Simulation summary

| Crystal | Symmetry | Functional | Computed bandgap energy [eV] |
|---|---|---|---|
| witherite (barium carbonate) | Pnma, No. 62 | PBE0 | 7.07 |